Calculated properties

* C10H8N4O2 in P-1: r2SCAN+rVV10 B<sub>0</sub> 13 GPa
* Y10Si17 in Imm2: r2SCAN B<sub>0</sub> 89 GPa
* ScRhPdCu in Pmmm: r2SCAN B<sub>0</sub> 162 GPa
* HfTa5C6 in C2/m: r2SCAN B<sub>0</sub> 324 GPa
* YNiIn in P-62m: r2SCAN B<sub>0</sub> 93 GPa
* CaSc<sub>4</sub>O<sub>6</sub> in Cmcm: r2SCAN B<sub>0</sub> 162 GPa
* Mg<sub>4</sub>Pt<sub>2</sub>GaSi in P-6m2: r2SCAN B<sub>0</sub> 103 GPa
* MnVSe<sub>4</sub> in C2/m: r2SCAN+rVV10 B<sub>0</sub> 41 GPa
* Pt<sub>3</sub>Se<sub>4</sub> in Fd-3m: r2SCAN B<sub>0</sub> 118 GPa
* Fe2Te3Se in Pm: r2SCAN B<sub>0</sub> 49 GPa
* Hf<sub>2</sub>Ni<sub>2</sub>GaSb in I-42d: r2SCAN B<sub>0</sub> 143 GPa
* La4AsS3 in I4/mmm: r2SCAN+rVV10 B<sub>0</sub> 83 GPa
* ScAgZn<sub>4</sub> in P6/mmm: r2SCAN B<sub>0</sub> 91 GPa
* Pd<sub>2</sub>AuGa in P4/mmm: r2SCAN B<sub>0</sub> 167 GPa
* Hf<sub>4</sub>CN<sub>3</sub> in R-3m: r2SCAN B<sub>0</sub> 271 GPa
* C<sub>13</sub>H<sub>9</sub>N<sub>5</sub>O<sub>5</sub>Zn in C2/c: r2SCAN+rVV10 B<sub>0</sub> 32 GPa
* Ta3NbMn8 in P3m1: r2SCAN B<sub>0</sub> 118 GPa
* C<sub>16</sub>H<sub>12</sub>FeN<sub>6</sub>S<sub>4</sub> in P2<sub>1</sub>/c: r2SCAN+rVV10 B<sub>0</sub> 14 GPa
* La<sub>5</sub>Ru<sub>3</sub>Ge<sub>2</sub> in I2<sub>1</sub>3: r2SCAN B<sub>0</sub> 79 GPa
* Sc<sub>2</sub>SnTe<sub>4</sub> in C2/m: r2SCAN+rVV10 B<sub>0</sub> 39 GPa
* BaRuAl4 in Pmma: r2SCAN B<sub>0</sub> 56 GPa
* KFe<sub>2</sub>Se<sub>3</sub> in Cmcm: r2SCAN B<sub>0</sub> 19 GPa
* Sc<sub>4</sub>Pd<sub>7</sub>Ga<sub>6</sub> in Im-3m: r2SCAN B<sub>0</sub> 128 GPa
* La<sub>4</sub>AgSe<sub>2</sub>S in P2/m: r2SCAN+rVV10 B<sub>0</sub> 70 GPa